{"compound": "Si: silicon with 1 B added and 4 Si removed, in charge state −2, structure 00293c", "method": "PBEsol", "energy from the start [eV]": -0.47}